DFT results

Compound & Space group & System & Functional & Remark & Calculated band gap [eV] \\
\hline
Co$_2$ErSi$_2$ & No. 139 & - & HSE06 & - & 0.00 \\
GaIn$_2$Sr$_4$ & - & (10$\bar{1}$1)-oriented film, ≈14-Å-thick layer with the outermost Sr substituted by Ba, indices in the ordered crystal's lattice basis & HSE06 & - & 0.00 \\
(10$\bar{1}$0) CoFe$_2$ surface & No. 164 & 10.3 Å thick & HSE06 & - & 0.00 \\
(10$\bar{1}$0) CrMo$_2$N$_4$Ru surface & No. 164 & 12.2 Å thick & PBEsol & doubtful & 0.00 \\